Simulation summary

1. Y2Pd3Ag2 [C2/m, No. 12]: r2SCAN meta-GGA unscreened free-electron (Drude) plasma energy 3.89 eV, smallest principal Drude plasma energy ħω_p 3.49 eV, ħω of the lowest plasmon 10.28 eV, solar absorptance at zero transmittance 47 %, daylight transmission at 10 nm thickness 36 %, width of the hyperbolic region 0.00 eV
2. NaYSnCl6 [P-31c, No. 163]: r2SCAN+rVV10 effective mass of electrons 1.30 mₑ
3. CsPbLaO3 [P21/m, No. 11]: r2SCAN+rVV10 effective mass of electrons 0.67 mₑ
4. C18H16ClN3O2 [P-1, No. 2]: r2SCAN+rVV10 electron DOS effective mass 8.0 mₑ, effective density of states at the conduction band edge at 300 K 5.7e+20 per cm³, ΔE to next CB 0.05 eV, effective hole mass 6.3 mₑ, valence-band density-of-states effective mass 6.2 mₑ, effective density of states in the valence band at 300 K 3.8e+20 per cm³
5. Ti2Rh9Zn [P4/mmm, No. 123]: r2SCAN meta-GGA atomic volume 13.9 Å3/atom
6. LaMgNiAl [Amm2, No. 38]: r2SCAN meta-GGA shortest La–Ni bond length 2.52 Å, shortest Ni–Al bond length 2.57 Å, shortest Mg–Ni bond length 2.65 Å
7. LaMgIn [P-62m, No. 189]: r2SCAN meta-GGA magnitude of the Mg quadrupole coupling constant 1.64 MHz, highest Mg NQR frequency 0.487 MHz
8. CoNi7 [Fm-3m, No. 225]: r2SCAN meta-GGA Bader volume averaged over Co sites 10.3 Å3, Bader volume averaged over Ni sites 10.6 Å3
9. LiNd2HO3 [Immm]: r2SCAN meta-GGA electron effective mass along a 0.42 mₑ, conduction-band effective mass along b 0.49 mₑ, electron effective mass along [001] 0.89 mₑ
10. Ag2Cr3TaS8 [R-3m, No. 166]: r2SCAN shifted to the HSE06 gap calculated absorption threshold measured from the band-gap energy 0.19 eV, E_onset (direct absorption, α = 10/μm) 1.32 eV, optical absorption coefficient for vertical transitions at a wavelength of 589 nm 16 per μm, ideal solar conversion efficiency of a 0.5 micron thick PV cell without phonon-assisted absorption 19.7 %
11. InSb2Se4Br [C2/m, No. 12]: r2SCAN+rVV10 effective mass of electrons in the layer plane 0.26 mₑ, electron DOS effective mass 0.54 mₑ, effective density of states at the conduction band edge at 300 K 9.8e+18 per cm³, ΔE to next CB 0.16 eV, effective hole mass 0.79 mₑ, hole effective mass parallel to the layers 0.63 mₑ
12. Ta5Fe3 [P63/mcm, No. 193]: r2SCAN meta-GGA smallest tantalum–tantalum separation d_min 2.58 Å, shortest Ta–Fe bond length 2.60 Å
13. CsRbLi4Sb2 [Pmm2, No. 25]: HSE06 hybrid DFT calculated band gap 1.37 eV
14. Rh2Pd2Pt3 [C2/m]: r2SCAN meta-GGA elastic modulus c46 -4.5 GPa
15. AgGa11Sn [C2/m, No. 12]: r2SCAN meta-GGA occupation n_4d per Ag atom 9.7, DOS-weighted average of E − EF over occupied Ag 4d states -5.59 eV, occupation n_4s per Ga atom 1.2, DOS-weighted average of E − EF over occupied Ga 4s states -5.53 eV, occupation n_4p per Ga atom 1.9, DOS-weighted average of E − EF over occupied Ga 4p states -4.16 eV
16. TaSbS4 [P2/m, No. 10]: r2SCAN+rVV10 bulk elastic modulus 34 GPa